First-principles data

## Ti$_2$MoC$_2$Si [P6$_3$mc, No. 186]
PET-OMAD-S (machine-learned potential) results
volume: 11.6 Å^3/atom

## Ga$_2$Al$_2$NP$_3$ [C2, No. 5]
DD-RSH-CAM results
calculated lowest direct bandgap: 1.792 eV

## ScZr$_2$NbO$_8$ [I$\bar{4}$, No. 82]
HSE06 hybrid DFT results
enthalpy of formation: -3.37 eV/atom

## Cd$_5$HgTe$_6$ [P31m, No. 157]
DFT (PBEsol) results
m$_h$* (harmonic average over directions): 0.122 m₀
G$_{Hill}$: 13.69 GPa
Young's modulus (Voigt–Reuss–Hill average): 36.96 GPa
largest normal-mode wavenumber at the simulation cell's Brillouin-zone center: 153.2 cm^-1
enthalpy of mixing ΔH$_{mix}$ from the P63mc end members CdTe and HgTe: 2.097 meV/atom
ν (Hill average): 0.350

## Ba2Ca2ZnCdS6 [Amm2]
mBEEF results
effective mass of electrons: 0.52 m₀

## W$_3$NbC$_2$Si$_2$ [P3m1, No. 156]
MS0 results
enthalpy of formation: 0.09 eV/atom

## In$_3$Al$_2$N$_5$ [I$\bar{4}$m2, No. 119]
HSE06 hybrid DFT results
calculated VBM–CBM gap: 1.53 eV
experiment: Al0.40In0.60N (alloy, P63mc): optical gap = 2.3 eV (film, 298 K, apparent gap, high residual carrier concentration, optical transmittance)

## YTl$_2$BiSe$_3$S [Pm, No. 6]
DFT (PBEsol) results
calculated VBM–CBM gap: 0.37 eV

## NaLiSrSiO4 [I-4], -3% biaxial strain in the (001) plane
DFT-LDA results
average high-frequency dielectric constant: 3.004
directionally averaged long-wavelength refractive index: 1.733
birefringence (n$_e$ − n$_o$): 0.016

## YNi$_3$Mn$_2$ [P6/mmm, No. 191]
r2SCAN meta-GGA results
lowest zone-centre optic mode frequency (negative when imaginary): 44.54 cm^-1

## silver hexafluoroantimonate (AgSbF$_6$) [R$\bar{3}$, No. 148], at 3 GPa
DFT (PBEsol) results
lowest zone-centre optic mode frequency (negative when imaginary): 87.42 cm^-1
average high-frequency dielectric constant: 2.722
directionally averaged long-wavelength refractive index: 1.650

## CdHgS$_2$ [R3m, No. 160]
r2SCAN+D3(BJ)-ATM results
volume: 25.4 Å^3/atom